1. B5N3P2 (R3m), cell parameters taken from B5N3As2: PBEsol theoretical band gap E_g 0.00 eV